First-principles data

Task: estimate the DFT-LDA result for Sn8As6SeS in No. 71 (remark: doubtful: it includes the strain energy of another functional's geometry).
Answer: alloy formation enthalpy from the Cmmm parent compounds Sn4As3S and Sn4As3Se 0.999 meV per atom